Computed values

Within GGA-PBEsol, a (110)-oriented surface of NaBi (P4/mmm, no. 123) (4.9 Å film) (remark: doubtful: it includes the strain energy of another functional's geometry) is found to have a specific surface energy of 0.30 J m⁻².

Within MEAM (force field), a (010)-oriented surface of Fe3Co2Ni (Cmmm, no. 65) (5.8 Å film) is found to have a specific surface energy of 2.28 J m⁻².

A (110)-oriented surface of zincblende CdTe (F-43m, no. 216) (4.6 Å film) was studied in r2SCAN meta-GGA (remark: doubtful: it includes the strain energy of another functional's geometry), where its specific surface energy equals 0.23 J m⁻².

A (010)-oriented surface of NiCu5 (Cmmm, no. 65) (10.6 Å film) was studied in GGA-PBEsol, where its specific surface energy equals 1.84 J m⁻².